clean ruthenium (0001) surface, reaction Ru(tmm)(CO)3 → Ru(tmm)(CO)2* + CO* (Ru(tmm)(CO)3 = tricarbonyl(trimethylenemethane)ruthenium) at a full inhibitor layer of FC6H4NH2 (bound by FC6H4NH2 → C6H5NF* + ½ H2; 2.5 per nm²), less one molecule per cell,, 1.57 nm² surface unit cell
functional: r2SCAN+rVV10
transition-state Ru-C distance of the reacting pairs, shorter of the two: 2.00 Å
larger reactive Ru-C separation at the transition state: 2.64 Å